DFT results

Q: What does HSE06 on r2SCAN geometries give for an O atom (bonded to 2 In and 1 Ga; 3.73 Å from the defect) at interstitial H (charge +1; as a hydroxyl; nearest metals In at 2.5 Å, Zn at 2.5 Å, Zn at 2.7 Å, Zn at 2.7 Å and In at 2.7 Å) in InGaZnO$_4$ (amorphous, quench rate = 270 K/ps) (remark: such values missed their lab check; a learned potential made the glass)?
A: The nuclear quadrupole coupling constant C_Q of ¹⁷O is 6.22 MHz.